According to r²SCAN on r²SCAN+rVV10 geometries, a surface O atom (bonded to 4 Y; 1.6 Å below the surface's top heavy atom; one of 12 alike) of C-type (bixbyite) Y$_2$O$_3$(111) without adsorbates has a Bader effective charge of oxygen in the ground state of -1.47 e, a Bader charge on core-ionised O, counting the hole's positive charge of -0.88 e and a spread of initial-state O 1s binding-energy shifts over like sites (maximum minus minimum) of 0.38 eV.